Simulation summary

r2SCAN+rVV10 gives monoclinic Li(XeF<sub>2</sub>)<sub>3</sub>(AsF<sub>6</sub>) [P2<sub>1</sub>] an exfoliation energy without relaxing the layer of 65.4 meV/Å², a layer spacing in the crystal of 6.49 Å and a shortest contact between layers of 2.97 Å.
r2SCAN+rVV10 predicts that triclinic C<sub>8</sub>H<sub>8</sub>Ag<sub>2</sub>N<sub>6</sub>O<sub>11</sub>Zn [P-1] has an exfoliation energy without relaxing the layer of 62.2 meV/Å², a layer spacing in the crystal of 6.11 Å and a shortest contact between layers of 1.60 Å.
r2SCAN+rVV10 gives triclinic CdH<sub>10</sub>C<sub>8</sub>O<sub>12</sub> [P-1] an exfoliation energy without relaxing the layer of 40.1 meV/Å², a layer spacing in the crystal of 3.01 Å and a shortest contact between layers of 1.68 Å.
r2SCAN+rVV10 predicts that triclinic Na<sub>2</sub>Ir(OH)<sub>6</sub> [P-1] has an exfoliation energy without relaxing the layer of 39.8 meV/Å², a layer spacing in the crystal of 4.61 Å and a shortest contact between layers of 1.98 Å.
r2SCAN+rVV10 predicts that monoclinic RbSb<sub>2</sub>F<sub>7</sub> [P2<sub>1</sub>/c] has an exfoliation energy without relaxing the layer of 61.1 meV/Å², a layer spacing in the crystal of 11.97 Å and a shortest contact between layers of 2.55 Å.
r2SCAN+rVV10 predicts that orthorhombic CuScSb<sub>2</sub>S<sub>5</sub> [Cmc2<sub>1</sub>] has an exfoliation energy without relaxing the layer of 85.6 meV/Å², a layer spacing in the crystal of 8.96 Å and a shortest contact between layers of 3.02 Å.
r2SCAN+rVV10 gives triclinic C<sub>10</sub>H<sub>8</sub>N<sub>2</sub>O<sub>6</sub>V<sub>2</sub>Zn [P-1] an exfoliation energy without relaxing the layer of 40.7 meV/Å², a layer spacing in the crystal of 9.71 Å and a shortest contact between layers of 2.23 Å.
r2SCAN+rVV10 predicts that orthorhombic KF·2H<sub>2</sub>O [Pmc2<sub>1</sub>] has an exfoliation energy without relaxing the layer of 104.7 meV/Å², a layer spacing in the crystal of 5.10 Å and a shortest contact between layers of 1.70 Å.
r2SCAN+rVV10 gives triclinic C<sub>38</sub>H<sub>24</sub>Co<sub>2</sub>N<sub>6</sub>O<sub>10</sub> [P-1] an exfoliation energy without relaxing the layer of 26.2 meV/Å², a layer spacing in the crystal of 6.79 Å and a shortest contact between layers of 1.87 Å.
r2SCAN+rVV10 predicts that monoclinic SnHPO<sub>4</sub> [P2<sub>1</sub>/c] has an exfoliation energy without relaxing the layer of 56.7 meV/Å², a layer spacing in the crystal of 6.72 Å and a shortest contact between layers of 1.54 Å.
r2SCAN+rVV10 gives monoclinic InAlSnF<sub>6</sub> [Cm] an exfoliation energy without relaxing the layer of 49.5 meV/Å², a layer spacing in the crystal of 4.92 Å and a shortest contact between layers of 2.82 Å.
r2SCAN+rVV10 gives monoclinic InAlS<sub>3</sub> [P2<sub>1</sub>/m] an exfoliation energy without relaxing the layer of 18.3 meV/Å², a layer spacing in the crystal of 9.38 Å and a shortest contact between layers of 3.57 Å.
r2SCAN+rVV10 gives triclinic BaBi<sub>2</sub>F<sub>12</sub> [P1] an exfoliation energy without relaxing the layer of 38.6 meV/Å², a layer spacing in the crystal of 8.47 Å and a shortest contact between layers of 2.64 Å.
r2SCAN+rVV10 gives Na2Sb5O3(SCN)2F9 [P-1] an exfoliation energy without relaxing the layer of 28.0 meV/Å², a layer spacing in the crystal of 12.40 Å and a shortest contact between layers of 3.38 Å.
r2SCAN+rVV10 gives C6H6AgN3O4 [P21/c] an exfoliation energy without relaxing the layer of 38.5 meV/Å², a layer spacing in the crystal of 7.84 Å and a shortest contact between layers of 2.11 Å.
r2SCAN+rVV10 predicts that C7H7N2NdO8 [P-1] has an exfoliation energy without relaxing the layer of 43.3 meV/Å², a layer spacing in the crystal of 6.17 Å and a shortest contact between layers of 1.72 Å.